Calculated properties

formula  symmetry  theory  mean atomic volume [Å^3/atom]
AlVB4  P6/mmm, No. 191  DFT-r2SCAN  8.2